platinum ditelluride (PtTe₂) [Pnnm] / r²SCAN+SOC / near-Fermi-level density of states (DOS, window half-width ≈ 0.2 eV): 0.647 states/eV per atom
RuSrBa₂O₆ [I4/m], -1.5% biaxial strain in the (001) plane / LDA (remark: not the ground state) / near-Fermi-level density of states (DOS, window half-width ≈ 0.2 eV): 0.568 states/eV per atom / spin polarisation of the electronic states near the Fermi level: 72.17 % / maximum spin magnetic moment on a single atom: 1.122 μB
cubic AlPt₃ / LDA / near-Fermi-level density of states (DOS, window half-width ≈ 0.2 eV): 0.649 states/eV per atom / mean Fermi velocity ⟨v_F⟩: 3.949 10⁵ m/s
AgGeP [R3m] / r²SCAN / near-Fermi-level density of states (DOS, window half-width ≈ 0.2 eV): 0.276 states/eV per atom / mean Fermi velocity ⟨v_F⟩: 5.361 10⁵ m/s
SnHgSe [Cmme], at 4.5 GPa / r²SCAN / near-Fermi-level density of states (DOS, window half-width ≈ 0.2 eV): 0.128 states/eV per atom
Ti₃Zr₃Ge₂As [P-62m], +2% biaxial strain in the (0001) plane / HSE06 / near-Fermi-level density of states (DOS, window half-width ≈ 0.2 eV): 0.279 states/eV per atom / avg. in-plane stress (+ = tension): 4.048 GPa
AgCaSrBa₂ [P4/mmm] / LDA (VWN) / near-Fermi-level density of states (DOS, window half-width ≈ 0.2 eV): 0.942 states/eV per atom
VZrHf₂N₄ [P3m1] / PBEsol / near-Fermi-level density of states (DOS, window half-width ≈ 0.2 eV): 0.499 states/eV per atom / G_H: 143.2 GPa / aggregate Young's modulus Y (VRH): 366.7 GPa / second-order elastic constant C11: 498.6 GPa / second-order elastic constant C12: 157.3 GPa / second-order elastic constant C13: 160.2 GPa
InIrFeHf [F-43m] / LDA / near-Fermi-level density of states (DOS, window half-width ≈ 0.2 eV): 0.245 states/eV per atom / mean Fermi velocity ⟨v_F⟩: 2.588 10⁵ m/s
Ni₂Co₂GeSi [P4mm], on the lattice of Pd2Ni2GeSi / PBEsol / near-Fermi-level density of states (DOS, window half-width ≈ 0.2 eV): 1.355 states/eV per atom / spin polarisation of the electronic states near the Fermi level: -70.37 % / maximum spin magnetic moment on a single atom: 0.859 μB
AgTi₂Zr [P4/mmm] / MS-B86bl / near-Fermi-level density of states (DOS, window half-width ≈ 0.2 eV): 0.935 states/eV per atom / mean Fermi velocity ⟨v_F⟩: 2.226 10⁵ m/s
tungsten telluride (WTe₂) [C2/m] / LDA / near-Fermi-level density of states (DOS, window half-width ≈ 0.2 eV): 0.228 states/eV per atom